| Formula | Symmetry | Case | Functional | Remark | Result |
|---|---|---|---|---|---|
| fourth transition state in the aqueous cleavage of the Si-N bond of SiF3-N(SiH3)2 (a cluster model of silicon nitride) by HF2⁻ with NH4⁺ | - | 3 further explicit waters, etchant at 1 mol/L, its parts already together, associative path; at this point: Si-N breaks | ωB97M-V/SMD//B3LYP-D4 | - | Si-N Wiberg bond order (bond to the leaving group) 0.04; IAO partial charge of the central Si 2.08 e; leaving N atom charge (IAO) -1.18 e |
| amorphous InGaZnO4 of low density (5.53 g/cm³) | - | Ga atom (bonded to 4 O at 1.81 to 1.88 Å) (the higher in coupling of 2 such), defect-free, quenched sample 8 | LAK on r2SCAN geometries | such values missed their lab check; a learned potential made the glass | gallium-71 quadrupolar coupling C_Q 18.9 MHz |
| gas-phase dissociative electron attachment e⁻ + Hf(OtBu)4 → Hf(OtBu)3⁻ + OtBu | - | - | r2SCAN-D4//ωB97X-D3(BJ) | not checked against measurements | 0 K thermochemical threshold energy 4.74 eV |
| Si | - | O_i-N_i complex, charge 0, spin 1/2, about Cs symmetry, nucleus: Si with 1 N at 1.72 Å and 2 Si at 2.29 Å, with the most spin | r2SCAN on HSE06 geometries | this charge is never the stable one; the isotropic part lacks core polarization | isotropic HFCC of ²⁹Si -215 MHz; ²⁹Si anisotropic hyperfine parameter b (with A∥ = a + 2b) -48.6 MHz |
| decomposition of surface-bound Al(CH3)ClI to surface-bound AlClI and CH3 on aluminum-terminated Al3Ti(110) | - | - | harmonic transition-state theory on r2SCAN+rVV10//rev-vdW-DF2 | the same calculation in rev-vdW-DF2 missed its lab check on barriers | log10(k_1/s⁻¹), forward step, T = 200 °C 8.5; log10(k_1/s⁻¹), forward step, T = 300 °C 9.1; log10(k_1/s⁻¹), forward step, T = 400 °C 9.6; common logarithm of the rate constant of the back reaction in s⁻¹ per site, at 300 °C and unit coverages 11.7; log10 of the reaction probability per gas-surface collision at 300 °C 0.0 |
| *CH3OH + *O → *CH3O + *OH on Ru(10-11) | - | - | RPBE//rev-vdW-DF2 | not checked against measurements | reaction energy with each species adsorbed separately -0.09 eV |
| hydrogen-passivated Si0.5Ge0.5(100)-(2×1) surface with a single H on every dimer atom | - | Ge2H6 adsorbed, 1.22 nm² supercell | transition-state theory on HSE06-D3(BJ)//r2SCAN+rVV10 | not checked against measurements; one random arrangement of the alloy | log10 of the rate constant for non-dissociative desorption in s⁻¹ at 150 °C 10.4; log10 of the rate constant for non-dissociative desorption in s⁻¹ at 250 °C 11.4; log10 of the rate constant for non-dissociative desorption in s⁻¹ at 350 °C 12.1; log10 of the rate constant for non-dissociative desorption in s⁻¹ at 450 °C 12.6 |
| gaseous ZrCl3(OSiH3) | - | name: trichloro(siloxo)zirconium | ωB97M-V//ωB97X-D3(BJ) | not checked against measurements | vertical ionisation energy (VIE) 11.63 eV; AIE 10.88 eV; vertical electron affinity EA_v 0.53 eV; adiabatic electron affinity 1.32 eV; vertical photodetachment energy of the anion 2.19 eV |
| 4H-SiC | P63mc | interstitial B, net spin 1 μB at charge +2 and 0 μB at charge +1 | r2SCAN + one-dimensional multiphonon theory with HSE06 coupling | other routes probably dominate; such values missed their lab check badly, and real capture can be far faster | direct multiphonon hole capture cross-section at 300 K, charge state +1 3.9e-21 cm² |
| non-crystalline Ga2O3 | - | reaction Ga-O + H2O → Ga-OH + H-O of one molecule with one Ga-O bond, molecule still intact beside one typical 1.84 Å bond, original first shell of the target Ga: 4 O, of the leaving O: 3 Ga at 114° and 114° to the bond | r2SCAN+rVV10 | a learned potential made the glass; other bonds change too | distance of the departing oxygen atom from the attacked gallium atom 1.84 Å; internuclear distance r between the attacked gallium and the oxygen of the attacking molecule 2.32 Å; separation between the incoming molecule's O and the transferred H 0.98 Å; leaving O–transferred H separation 4.05 Å |
| organosilicate glass (SiCOH) in porous form (methyl:Si = 2:3, cell formula Si27C18O45H54) | - | reaction Si-CH3 + HF → Si-F + CH4 of one molecule with one Si-CH3 bond, minimum over the sampled bonds of this type | PBE0-D3(BJ) on r2SCAN+rVV10 geometries | the same calculation in r2SCAN+rVV10 missed its lab check on reaction energies; the glass is a bond-switching model | reaction energy (relative to the gas-phase molecule and pristine glass, by-product in the gas phase, negative if exothermic) -1.53 eV |
| In-Zn-O in the amorphous phase (In:Zn at. ratio 5:1) | - | O atom (bonded to 3 In and 1 Zn; 3.14 Å from the defect) at an O vacancy (charge 0; the missing O was bonded to 1 In and 2 Zn; nearest metals In at 1.7 Å, Zn at 1.7 Å, Zn at 2.6 Å, In at 3.5 Å and In at 3.6 Å) | DFT-r2SCAN | not checked against measurements; a learned potential made the glass; with the core hole its sign may differ | initial-state ΔBE(O 1s) vs. the O mean in the defect-free film 0.18 eV; O 1s BE shift (initial state only, same atom, defective minus pristine) -0.09 eV |
| (101) surface of α-cristobalite SiO2 with a single-silanol density of 4.9 nm⁻² | - | N atom (in a molecule with no bond to the surface; bonded to C and N; accepting an H bond from O) of intact adsorbed 1,2,4-triazole, adsorbed at an areal density of 0.61/nm² | PBEsol ΔSCF on r2SCAN+rVV10 geometries | its lab check passed, but had no case like this | E_B(N 1s) (adsorbate-free surface E_vac = 0, calibrated to one experimental line) 406.24 eV |
| formation of Al(CH3CH(CH2)CH3)2Br* and ScBr2* from Al(CH3CH(CH2)CH3)2* and ScBr3* on the Al/Sc termination of Al3Sc(111) | - | - | r2SCAN+rVV10//rev-vdW-DF2 | the same calculation in rev-vdW-DF2 missed its lab check; no saddle was found on the path | forward barrier on the proposed reaction coordinate, measured from the reactants adsorbed apart from each other 0.96 eV |
| hexagonal BN | - | H_i-V_B complex, at the measured lattice, charge 0, Cs symmetry, atom: the defect's H, with 1 N as neighbours | DFT-r2SCAN | - | highest single-atom vibrational wavenumber with all other atoms frozen 3214 cm⁻¹; second-highest vibrational wavenumber from the single-atom partial Hessian (all other atoms frozen) 1177 cm⁻¹; ν̃_E (softest axis, all other atoms fixed) 451 cm⁻¹ |
| charge-compensated Al-doped tetragonal HfO2 (P42/nmc) with Al on 12.5% of cation sites and vacancies on 3.12% of O sites | - | in-plane lattice fixed to the polar phase's (111) plane at -2% biaxial strain, most stable orientation of this phase, one Hf28Al4O62 special quasirandom structure | DFT-PBEsol | not checked against measurements; the tetragonal cell is distorted, and is tetragonal only on average | ε_∞ (mean) 4.86 |